a mean-field microkinetic model on optB88-vdW//rev-vdW-DF2 (worse than guessing on published processes) predicts that W deposition on an W(110) substrate by thermal ALD with sequential exposures to W(CO)<sub>6</sub> and then O<sub>2</sub> (doses: 10 Pa for 2 s then 100 Pa for 10 s, with 5 s purges) (remark: this model missed its lab check; the growth of metal is probably false, as such processes give oxides; the model has no sink for the precursor's carbon, so any that stays limits growth; saturation is unsure, as dense layers rebuild the surface; self-limited growth, with solid W17O47 favoured) has a net W growth per cycle (100 °C) of 0.31 atoms/nm², a net W growth per cycle (200 °C) of 2.9 atoms/nm² and a net W growth per cycle (400 °C) of 3.8 atoms/nm².